Calculated properties

Task: estimate the PET-OMAD-S+D3(BJ) (machine-learned potential) result for kesterite SnZnCu2Se4 (sheared by +4.5% between the [110] and [001] axes).
Answer: energy relative to the unstrained cell 4.777 meV/atom and shear stress 1.559 GPa

Task: estimate the GGA-PBEsol result for InVO4 in Cmcm (+2.25% shear strain between [010] and [001]).
Answer: energy relative to the unstrained cell 0.952 meV/atom and shear stress 1.000 GPa

Q: What does PET-MAD-S 1.6 (machine-learned potential) give for SnAgCsCl6 in #149 (sheared by +6.75% between the [11-20] and [1-100] axes)?
A: The energy relative to the unstrained cell is 1.575 meV/atom and the shear stress is 0.216 GPa.

Task: estimate the GGA-PBEsol result for Li2CdSiSe4 in I-4 (-2.4% uniaxial strain along [100]).
Answer: energy relative to the unstrained cell 1.137 meV/atom and uniaxial stress, positive in tension -0.622 GPa

Task: estimate the GGA-PBEsol result for CaO (under uniaxial strain of -0.8% in the [110] direction).
Answer: energy relative to the unstrained cell 0.609 meV/atom and uniaxial stress, positive in tension -1.564 GPa

Q: What does GGA-PBEsol give for rocksalt SrO in #225 (under uniaxial strain of +2.25% in the [001] direction, other dimensions fixed)?
A: The energy relative to the unstrained cell is 4.313 meV/atom and the uniaxial stress, positive in tension is 3.585 GPa.

Task: estimate the PET-OMat-S (machine-learned potential) result for SnMg4Se2Te3 in #160 (+2% equibiaxial strain in (0001), other strain components zero).
Answer: energy relative to the unstrained cell 6.850 meV/atom and mean in-plane stress, positive in tension 2.048 GPa

Task: estimate the r²SCAN result for In2NaI3 in #71 ((010)-plane biaxial strain: -4.5%).
Answer: energy relative to the unstrained cell 25.41 meV/atom and mean in-plane stress, positive in tension -2.600 GPa